r²SCAN gives the Mo Σ17(530) grain boundary a grain-boundary energy γGB of 2.066 J m⁻² and an excess free volume of 0.228 Å.